DFT-HSE06 gives Nb2CuAl3 [R-3m] a compression modulus of 161 GPa.